Formula & Symmetry & Case & Theory & Remark & Substitutional energy [eV] \\
\hline
GaRh$_2$V & I4/mmm & point defect Fe$_{\mathrm{Rh}}$, sublattice concentration 1/16 & r²SCAN & - & 1.01 \\
BiY$_2$O$_2$ & I4/mmm & point defect Cl$_{\mathrm{O}}$, sublattice concentration 1/10 & GGA-PBEsol & - & 4.19 \\
ordered ZnS$_{0.5}$Se$_{0.5}$ & Pm & point defect Cl$_{\mathrm{S}}$ (site 1 of 3), sublattice concentration 1/6 & r²SCAN & - & 1.86 \\
WTa$_4$C$_2$N$_3$ & P3m1 & point defect Nb$_{\mathrm{Ta}}$ (site 2 of 4), sublattice concentration 1/16 & GGA-PBEsol & - & 0.04 \\
TiZr$_2$GeO$_8$ & I-4 & point defect Al$_{\mathrm{Ge}}$, sublattice concentration 1/4 & LDA & doubtful: it includes the strain energy of another functional's geometry & -1.29 \\
CoNiAl6 & P-6m2 & Fe substituting for Ni, 1 in 4 & vdW-DF & doubtful: it includes the strain energy of another functional's geometry & -0.63 \\
InKBr$_3$ & P-3 & point defect Ga$_{\mathrm{In}}$ (site 2 of 2), sublattice concentration 1/8 & LDA & doubtful: it includes the strain energy of another functional's geometry & 0.06 \\
Zn$_4$SSe$_2$Te & Amm2 & point defect Al$_{\mathrm{Zn}}$ (next to 2 Se and 2 Te), sublattice concentration 1/16 & r²SCAN+D3(BJ)-ATM+SOC & doubtful: it includes the strain energy of another functional's geometry & 1.04 \\
Zr5Te4 & I4/m & Mg substituting for Zr (7-fold site), 1 in 15 & PET-MAD-S 1.6 (machine-learned potential) & - & 0.87 \\
HfLa$_2$SrO$_6$ & R3 & point defect N$_{\mathrm{O}}$ (next to 1 Hf, 2 La and 1 Sr), sublattice concentration 1/18 & r²SCAN+D3(BJ)-ATM & doubtful: it includes the strain energy of another functional's geometry & 5.52 \\
AlIn$_3$As$_2$Sb$_2$ & P3m1 & point defect Ge$_{\mathrm{Sb}}$ (site 2 of 2), sublattice concentration 1/8 & LDA & doubtful: it includes the strain energy of another functional's geometry & 0.28 \\
In2PAs & Pmn21 & Zn substituting for In (next to 4 As), 1 in 16 & PBEsol+D3(BJ) & doubtful: it includes the strain energy of another functional's geometry & 0.48 \\